Task: estimate the r²SCAN result for an O atom (bonded to 1 In, 2 Ga and 1 Zn; 2.40 Å from the defect) at an O vacancy holding one H (charge -1; as H on metal; the missing O was bonded to 2 Ga and 1 Zn; nearest metals Ga at 1.4 Å, Zn at 1.9 Å, Ga at 2.3 Å, Ga at 3.0 Å and Zn at 3.4 Å) in amorphous InGaZnO4 (remark: such values missed their lab check; a learned potential made the glass; it may ionize in a larger cell; metals trap two of the electrons, and in HSE06 such forms are almost never as stable as charge +1; the sign means little, as η is near 1).
Answer: quadrupole coupling C_Q of ¹⁷O 2.62 MHz and field-gradient asymmetry η 0.96

Task: estimate the harmonic transition-state theory on optB88-vdW//rev-vdW-DF2 result for the reaction Si3H8* → SiH3SiH2SiH2* + H* on Si-terminated PtSi(011) (axes b < a < c) precovered with 3.8 CH3 per nm² (1.58 nm² cell) (remark: the same calculation in rev-vdW-DF2 missed its lab check on clean surfaces' barriers).
Answer: log10 of the forward rate constant in s⁻¹ (200 °C) 6.7, log10 of the forward rate constant in s⁻¹ (300 °C) 7.5, log10 of the forward rate constant in s⁻¹ (400 °C) 8.1 and log10 of the backward rate constant in s⁻¹ (300 °C, per site at unit coverages) -2.5